Calculated properties

Compound	Symmetry	Method	Result
Y2Sc2CBi2	I4/mmm, tetragonal	r2SCAN meta-GGA	mean imaginary part of the interband dielectric function from 800 to 2500 nm 18
NaAg5Cl8	I-4, tetragonal	r2SCAN+rVV10	Fermi-level density of states 0.72 per eV per atom
NpPS	Cm	r2SCAN meta-GGA	magnitude of the Np spin magnetic moment with spin-orbit coupling 3.38 μB
Ca2PdPt4Sb3	P-4m2, tetragonal	r2SCAN meta-GGA	4d orbital population per Pd atom (occupied states) 9.4; centroid of the occupied Pd 4d PDOS (E_F = 0) -2.46 eV; 5d orbital population per Pt atom (occupied states) 9.2; centroid of the occupied Pt 5d PDOS (E_F = 0) -3.55 eV; 5s orbital population per Sb atom (occupied states) 1.6; centroid of the occupied Sb 5s PDOS (E_F = 0) -10.34 eV